DFT results

Compound; Space group; System; Method; Remark; Result
methylated a-SiO2 (SiOCH model) with 2.8 Si-CH3 and 1.4 OH per nm²; -; reaction OH* + PhSH → SPh* + H2O (PhSH = benzenethiol), 1.45 nm² cell, gas at 10 Pa; transition-state theory on HSE06-D3(BJ)//r²SCAN+rVV10; "not checked against measurements; one patch of a glass that a learned potential made; the slab may have a lower form"; "Arrhenius activation energy of desorption of the gaseous product (250 °C) 0.23 eV; log10 of the rate constant of desorption of the gaseous product in s⁻¹ (250 °C) 12.1"
reactant complex for gas-phase abstraction from TiCl4 by atomic hydrogen to give TiCl3 and HCl; -; doublet; ωB97X-D3(BJ); -; "entropy at 298 K and 1 bar relative to the separated reactants -55.3 J/(mol K); total Hirshfeld charge on the first reactant's atoms -0.02 e; net spin population on the first reactant's atoms 0.04"
gas-phase reaction SiH2Me2 → SiHMe + CH4; -; -; transition-state theory on ωB97M-V//PBE0-D3(BJ); not checked against measurements; "log10 of the high-pressure rate constant in s⁻¹ (200 °C) -20.5; log10 of the high-pressure rate constant in s⁻¹ (300 °C) -14.4; log10 of the high-pressure rate constant in s⁻¹ (400 °C) -10.2"
Rh; Fm-3m; La_Rh at the (111) intrinsic stacking fault; r²SCAN; -; "Bader charge of La (on the site nearest the fault plane) 1.19 e; distance from La to its nearest atom (on the site nearest the fault plane) 2.774 Å; Bader charge of La (far from the fault) 1.19 e; distance from La to its nearest atom (far from the fault) 2.765 Å; relaxation volume (far from the fault) 13.2 Å³"
H_i near the m-HfO2(001)/a-SiO2 interface; -; 5.6 Å into the monoclinic HfO2 from interface 2, bonded to 1 O at charge +1, bonded to 3 Hf at charge -1; HSE06; "one site in one model; a metastable level; the H stays a proton, with its electrons on the stack's own atoms; this method missed its lab check"; "vertical level above valence band of monoclinic HfO2 (charge 0 to +1) 4.22 eV; relaxation energy after the vertical transition (charge 0 to +1) 1.16 eV; mass-weighted displacement ΔQ between the charge states (+1/0) 3.0 amu^½ Å"
monoclinic Ga2O3; -; substitutional Ni impurity at the Ga site, charge 0, spin 1/2, on the Ga site with 6 O at a mean 2.00 Å, about C1 symmetry, nucleus: O with 3 Ga at 1.88 to 2.13 Å and 1 Ni at 1.89 Å, 1.89 Å from the atom with the most spin; PBEsol on HSE06 geometries; -; "isotropic ¹⁷O hyperfine coupling a -8.34 MHz; axial ¹⁷O hyperfine coupling b (A∥ = a + 2b) -0.45 MHz; net spin on the atom (in its Voronoi cell) -0.006 electrons"
Ir(EtCp)(cod) adsorbed on Ir(211); -; cod: 1,5-cyclooctadiene; rev-vdW-DF2; this method missed its lab check on binding energies; "harmonic free energy of adsorption at 10 Pa (200 °C) -2.82 eV; harmonic free energy of adsorption at 10 Pa (300 °C) -2.48 eV; harmonic free energy of adsorption at 10 Pa (400 °C) -2.15 eV"
gas-phase dissociative ionization e⁻ + AlH3(SMe2) → AlH2(SMe2) + H⁺ + 2 e⁻; -; -; ωB97M-V//ωB97X-D3(BJ); not checked against measurements; thermochemical threshold energy at 0 K 17.19 eV
bond-breaking step RuO4* → RuO3* + oxygen adatom on ruthenium (0001) with a preadsorbed CO density of 7.9 nm⁻²; -; 1.02 nm² cell; rev-vdW-DF2; "this method puts whole depositions too far uphill; a bond is so stretched that an adsorbate may be little more than its pieces; an adsorbed state may be short-lived; it may split as it lands; a ligand has nearly left the adsorbed molecule"; reaction energy (each species adsorbed separately) -1.09 eV
Si(110) surface with all other sites capped by H; -; band of the scissor of AsH2 bonded to Si (one mode per cell) at the reacting site after the step AsH3(g) → AsH2* + H* (at two bonded surface atoms (bare Si and bare Si)), 1.3 nm² cell; GGA-PBEsol; "not checked against measurements; the product may have lower forms"; infrared intensity (per cell, field normal to the surface) 0.0 km/mol
cubic Laves phase HfNi2; -; r2SCAN structure; LAK + Boltzmann transport with a constant mean free path; not checked against measurements; "transverse orbital magnetoresistance Δρ/ρ (averaged over three axes, with field times mean free path at 100 T nm) 1.5 %; transverse orbital magnetoresistance Δρ/ρ (averaged over three axes, with field times mean free path at 1000 T nm) 62 %; longitudinal orbital magnetoresistance Δρ/ρ (averaged over three axes, with field times mean free path at 100 T nm) 0.37 %; longitudinal orbital magnetoresistance Δρ/ρ (averaged over three axes, with field times mean free path at 1000 T nm) 7.3 %"
H interstitial in amorphous Ga-Zn-O (Ga:Zn = 2:1); -; 168-atom sample no. 6; HISS; "a learned potential made the glass; the activation energy is too high, to judge by measurements"; long-range migration barrier from the deepest site (charge +1) 1.43 eV